Pb2Rh2Hf3 (space group I4/mmm)
functional: r2SCAN
remark: the magnetic order is undecided
magnetic moment per atom: 0.0 μ_B/atom

Ni5PtZn2 (space group I4/mmm)
functional: BEEF-vdW
largest atomic magnetic moment: 0.53 μB
magnetization: 0.30 T
absolute DOS spin polarization at EF: 52 %
magnetic energy difference ΔE = E_other − EFM (lowest-energy other order): 25 meV per magnetic atom

OsPt2Sb2As2Te2 (space group P21)
functional: r²SCAN+rVV10
cell volume per atom: 21 Å3/atom

LiGdHg10Se4S8 (space group P1)
functional: HSE06
calculated E_gap: 1.1 eV

KC2PO4N4H6 (space group Fdd2)
functional: a fit to the RPA's screening (on r²SCAN's bands)
inverse screening length: 1.37 Å⁻¹

Li3Ti3V5Co8Si8 (space group R3m)
functional: TASK
calculated E_gap: 1.0 eV

BeHg15Ag8GdB7Se32 (space group P2)
functional: HSE06
calculated E_gap: 0.9 eV

TaOI3 (space group P2_1/m)
functional: r²SCAN+rVV10
shear modulus μ: 13 GPa
Young's modulus of elasticity: 34 GPa

ordered Cd0.4Zn0.6Se0.6S0.4 (space group P2_1)
functional: r2SCAN
E_form: -0.8 eV/atom

Sn7O8 (space group F-43m)
functional: HSE06
calculated E_gap: 2.3 eV

V2NiF12 (space group P2_1)
functional: r²SCAN+U+rVV10
interlayer slip barrier per unit area: 1.02 meV/Å^2
interlayer slip barrier (harder-to-shear interface if there are two): 1.02 meV/Å^2

ZrPtO4 (space group P-42_1m)
functional: HSE06
calculated E_gap: 2.7 eV

TiPt3Ag2Se6 (space group P-3m1)
functional: r²SCAN+rVV10
bulk modulus K: 68 GPa

GeSb7 (space group Pm), (001) facet
functional: r2SCAN
r2SCAN E_ads(H2O, molecular): -0.21 eV

ReNbSi (space group P-62m)
functional: r2SCAN
calculated E_gap: 0.0 eV
expt.: ReNbSi (FeTiSi type (oI36), Ima2): band gap 0 eV (a metal, no gap)

SnInCu8Y2 (space group P-4m2), (113) facet
functional: r2SCAN
γ_surf: 1.4 J/m2

Lu6Pd16In7 (space group Fm-3m)
functional: r2SCAN
shear modulus μ: 36 GPa
Young's modulus of elasticity: 98 GPa

KIrTe2 (space group R-3m)
functional: r²SCAN+rVV10
theoretical density: 7.31 g/cm³
E_hull (compound itself excluded from the hull): 52 meV per atom
E_coh: 4.00 eV/atom

Ti2Al18Ga4NiMg2Na2O41 (space group R3m)
functional: r2SCAN
theoretical density: 3.96 g/cm³
E_hull (compound itself excluded from the hull): 23 meV per atom
E_coh: 6.03 eV/atom

SrNd2Al2O7 (space group I4/mmm)
functional: HSE06
remark: without spin-orbit coupling
Nv*K* (electrons, HSE06): 1
smallest principal electron effective mass (HSE06): 0.53 m0
largest principal electron effective mass (HSE06): 0.78 m0
HSE06 minimum direct CB1–CB2 splitting near the CBM: 1.59 eV
assured Fermi surface complexity factor for electrons from HSE06: 1
assured electron density-of-states effective mass (HSE06): 0.58 m0

VCu2I5 (space group Cm), (201) facet
functional: r2SCAN
H adsorption energy (r2SCAN): 0.29 eV

Pt3In5 (space group P4/nmm)
functional: r2SCAN
calculated E_gap: 0.0 eV

IrCr3Cd2S8 (space group Pmma)
functional: HSE06
calculated smallest valence-to-conduction band separation at the same k-point: 2.19 eV

Ag4MgNi3O8 (space group R-3m), (10-11) surface, slab: large
functional: the study of adsorption in BEEF-vdW (on RPBE's structures)
standard deviation of the oxygen adsorption energy over the BEEF-vdW ensemble: 0.13 eV
σ(E_ads) of OOH from the BEEF-vdW ensemble: 0.37 eV
Bayesian error estimate (BEEF-vdW) for the difference in oxygen and OOH adsorption energies: 0.29 eV